Computed values

m-ZrO<sub>2</sub> (space group P21/c) with substitutional La at 6.25% of cation sites and H at 3.12% of anion sites, 0 GPa, Zr<sub>30</sub>La<sub>2</sub>O<sub>62</sub>H<sub>2</sub> quasirandom supercell, single configuration by r²SCAN -> mean static permittivity (at fixed strain) 20.9, lowest principal static permittivity (at fixed strain) 17.3, middle principal static permittivity (at fixed strain) 21.9, highest principal static permittivity (at fixed strain) 23.3
rutile TiO<sub>2</sub> with 1 Zn_Ti and 1 V_O per 12-f.u. cell, lowest arrangement found, stress-free, space group Pm, the ideal rutile cell's axes a ≤ b, single domain at 0 K and fixed strain by GGA-PBEsol (remark: the same calculation in r2SCAN+rVV10 missed its lab check; a very soft mode makes the permittivity uncertain along one axis; the cell is polar, so this may be a frozen ferroelectric's response; undoped rutile TiO2 comes out much too soft) -> mean static permittivity 207, static permittivity along a 110, static permittivity along b 110, static permittivity along c 399
Ti-substituted Hf<sub>0.5</sub>Zr<sub>0.5</sub>O<sub>2</sub> (monoclinic, P21/c) with a Ti cation fraction of 37.5%, 0 GPa, Ti<sub>12</sub>Hf<sub>10</sub>Zr<sub>10</sub>O<sub>64</sub> quasirandom supercell, single configuration by GGA-PBEsol -> mean static permittivity (at fixed strain) 24.9, lowest principal static permittivity (at fixed strain) 18.6, middle principal static permittivity (at fixed strain) 25.2, highest principal static permittivity (at fixed strain) 30.8
monoclinic (P21/c) ZrO2 with B on 6.25% of the cation sites and compensating vacancies on 1.56% of the O sites, stress-free, one quasi-random Zr30B2O63 cell by HSE -> mean static permittivity (at fixed strain) 18.3, lowest principal static permittivity (at fixed strain) 16.3, middle principal static permittivity (at fixed strain) 18.8, highest principal static permittivity (at fixed strain) 20.0
perovskite-type CaTiO<sub>3</sub> in which lanthanum replaces 1 of the calcium atoms and aluminum replaces 1 of the titanium atoms in 8 formula units, constant-strain, single-domain values at 0 K for one stress-free quasirandom P1 structure, pseudocubic axes ordered a ≤ b ≤ c by DFT-LDA (remark: the same calculation in r2SCAN+rVV10 missed its lab check; functionals disagree over twofold along one direction; r2SCAN+rVV10 overestimates undoped CaTiO3's permittivity) -> mean static permittivity 134, static permittivity along a 113, static permittivity along b 147, static permittivity along c 143
anatase polymorph of TiO<sub>2</sub>, (001) film strained 50% of the way to the lattice of SrRuO3, space group I41/amd, the ideal anatase cell's axes a ≤ b, single domain at 0 K and fixed strain by GGA-PBEsol (remark: the same calculation in r2SCAN+rVV10 missed its lab check) -> mean static permittivity 86.0, static permittivity normal to the film 28.5, static permittivity along a 115, static permittivity along b 115, static permittivity along c 28.5
polar o-ZrO<sub>2</sub> with 18.8% of the cations replaced by Yb and 4.69% of the O sites left vacant as compensation, 0 GPa, Zr<sub>26</sub>Yb<sub>6</sub>O<sub>61</sub> quasirandom supercell, single configuration by r²SCAN (remark: the polar phase is strongly distorted) -> mean static permittivity (at fixed strain) 29.3, static permittivity along the long axis a (at fixed strain) 23.9, static permittivity along b (at fixed strain) 26.8, static permittivity along the polar axis c (at fixed strain) 37.2
tetragonal (P42/nmc) HfO2 with Gd on 6.25% of the cation sites, Si on 3.12% of the cation sites and compensating vacancies on 1.56% of the O sites, stress-free, one quasi-random Hf29Gd2SiO63 cell by DFT-LDA (remark: the same calculation in r2SCAN+rVV10 missed its lab check; the cell is held, and may deform if free) -> mean static permittivity (at fixed strain) 35.8, lowest principal static permittivity (at fixed strain) 22.7, middle principal static permittivity (at fixed strain) 38.8, highest principal static permittivity (at fixed strain) 45.9
t-phase HfO<sub>2</sub> (space group P42/nmc) with 12.5 cation% Ti, -2% biaxial strain relative to the polar phase's (001) plane, lowest-energy orientation for this phase, one Hf<sub>28</sub>Ti<sub>4</sub>O<sub>64</sub> SQS cell by DFT-LDA (remark: the same calculation in r2SCAN+rVV10 missed its lab check; the tetragonal cell is distorted, and is tetragonal only on average) -> mean static permittivity (at fixed strain) 34.0, static permittivity normal to the film (at fixed strain, with its fourfold axis along the film's normal) 19.8, lowest principal static permittivity (at fixed strain) 19.6, middle principal static permittivity (at fixed strain) 32.2, highest principal static permittivity (at fixed strain) 50.1
tetragonal HfO<sub>2</sub>:Al,Nb (P42/nmc, 6.25% Al and 6.25% Nb relative to all cations), 0% biaxial strain relative to the polar phase's (001) plane, lowest-energy orientation for this phase, one Hf<sub>28</sub>Al<sub>2</sub>Nb<sub>2</sub>O<sub>64</sub> SQS cell by r²SCAN (remark: the same calculation in r2SCAN+rVV10 missed its lab check; the tetragonal cell is distorted, and is tetragonal only on average) -> mean static permittivity (at fixed strain) 23.6, static permittivity normal to the film (at fixed strain, with its fourfold axis in the film's plane) 28.3, lowest principal static permittivity (at fixed strain) 16.3, middle principal static permittivity (at fixed strain) 25.7, highest principal static permittivity (at fixed strain) 28.7
t-phase Hf<sub>0.5</sub>Zr<sub>0.5</sub>O<sub>2</sub> (space group P42/nmc) with 6.25 cation% Ti, -2% biaxial strain relative to the polar phase's (001) plane, lowest-energy orientation for this phase, one Hf<sub>15</sub>Zr<sub>15</sub>Ti<sub>2</sub>O<sub>64</sub> SQS cell by r²SCAN (remark: the same calculation in r2SCAN+rVV10 missed its lab check; the tetragonal cell is distorted, and is tetragonal only on average; functionals disagree widely) -> mean static permittivity (at fixed strain) 27.5, static permittivity normal to the film (at fixed strain, with its fourfold axis in the film's plane) 32.2, lowest principal static permittivity (at fixed strain) 20.2, middle principal static permittivity (at fixed strain) 29.2, highest principal static permittivity (at fixed strain) 33.0
P21/c Hf<sub>0.25</sub>Zr<sub>0.75</sub>O<sub>2</sub>, 0 GPa, Zr<sub>24</sub>Hf<sub>8</sub>O<sub>64</sub> quasirandom supercell, single configuration by r2SCAN+rVV10 -> mean static permittivity (at fixed strain) 19.1, lowest principal static permittivity (at fixed strain) 15.6, middle principal static permittivity (at fixed strain) 20.0, highest principal static permittivity (at fixed strain) 21.8